According to PET-OMat-S (machine-learned potential), BeCdGe2As4 (I-42m, no. 121) has a compression modulus of 59 GPa. According to hybrid DFT (HSE06), cesium strontium bromide (Pnma, no. 62) has a lowest zone-center optical phonon frequency (negative if imaginary) of 16.26 cm⁻¹.